Task: estimate the r2SCAN result for tetragonal Ca4AsPO in I4mm (remark: signs depend on the cell's orientation).
Answer: Pockels coefficient (r13) 1.39 pm/V, Pockels coefficient (r51) 0.20 pm/V and Pockels coefficient (r33) -0.08 pm/V

Task: estimate the r2SCAN result for cubic BaZrO3.
Answer: highest polar longitudinal frequency 691 cm-1

Q: What does HSE06 give for rhombohedral K2Cd(SeO3)2 in R-3m?
A: The electronic permittivity is 2.91, the refractive index is 1.71, the birefringence is 0.171, the reflectance below the gap is 0.068 and the electronic polarisability is 16.5 Å³ per formula unit.

Q: What does PBEsol + spin-orbit coupling give for orthorhombic LaSn2 in Cmmm?
A: The resistivity at 300 K (a) is 30 μΩ cm, the resistivity at 300 K (b) is 44 μΩ cm and the resistivity at 300 K (c) is 41 μΩ cm.

Task: estimate the r2SCAN result for orthorhombic LaScS3 in Pnma.
Answer: vibrational free energy (50 K) 37 meV/atom, vibrational free energy (100 K) 34 meV/atom, vibrational free energy (200 K) 18 meV/atom, vibrational free energy (298 K) -8 meV/atom, vibrational free energy (600 K) -130 meV/atom and vibrational free energy (1000 K) -350 meV/atom

Task: estimate the r2SCAN result for orthorhombic YbCl2 in Pbca.
Answer: vibrational free energy (50 K) 24 meV/atom, vibrational free energy (100 K) 18 meV/atom, vibrational free energy (200 K) -6 meV/atom, vibrational free energy (298 K) -42 meV/atom, vibrational free energy (600 K) -195 meV/atom and vibrational free energy (1000 K) -458 meV/atom

Task: estimate the HSE06 + spin-orbit coupling result for tetragonal SrZnSbF in P4/nmm.
Answer: undoped Seebeck coefficient (a, 300 K) -203 μV/K, undoped Seebeck coefficient (a, 600 K) -130 μV/K, undoped Seebeck coefficient (a, 900 K) -84 μV/K, undoped Seebeck coefficient (c, 300 K) -659 μV/K, undoped Seebeck coefficient (c, 600 K) -355 μV/K and undoped Seebeck coefficient (c, 900 K) -237 μV/K

Task: estimate the HSE06 + spin-orbit coupling result for conduction electrons in tetragonal Mg3CdTe4 in P-4m2.
Answer: Seebeck coefficient at 300 K (doping 1e+18 per cm³) -271 μV/K, Seebeck coefficient at 300 K (doping 1e+19 per cm³) -105 μV/K and Seebeck coefficient at 300 K (doping 1e+20 per cm³) -27 μV/K

Task: estimate the r2SCAN+rVV10 result for tetragonal CsBr2F in P4/mmm (remark: has imaginary modes; without LO-TO splitting).
Answer: top optical phonon 280 cm-1

Q: What does r2SCAN give for ZnGa4As4S in R3m?
A: The isochoric specific heat at 298 K is 0.341 J/(g K).

Q: What does r2SCAN+U give for hexagonal Mn4SiO7 in P6_3 (remark: without LO-TO splitting)?
A: The top optical phonon is 938 cm-1.

Task: estimate the r2SCAN result for monoclinic Ba2SrMoO6 in C2/m.
Answer: static permittivity 29